First-principles data

We ran PBEsol on LaAlTa$_2$O$_8$ (lanthanum aluminum tantalum oxide) (space group P2/m, No. 10) and found that its transverse elastic wave velocity in the polycrystal is 3.103 km/s and its θ$_D$ from elastic constants is 449.3 K. We ran PET-OMAD-S (machine-learned potential) on Ti$_3$SnO$_8$ (titanium tin oxide) (space group C222, No. 21) and found that its transverse elastic wave velocity in the polycrystal is 3.176 km/s and its θ$_D$ from elastic constants is 466.3 K. We ran HSE06 on ordered Sr$_3$As$_{1.5}$P$_{0.5}$ (space group Cm, No. 8) (remark: doubtful: it relaxed to a cell whose proportions differ from the given one's by over 8%) and found that its transverse elastic wave velocity in the polycrystal is 1.843 km/s and its θ$_D$ from elastic constants is 190.7 K. When Fr2Ag5AuS4 (space group C2/m) is calculated with r2SCAN, the transverse elastic wave velocity in the polycrystal is 1.095 km/s and the θ$_D$ from elastic constants is 114.1 K.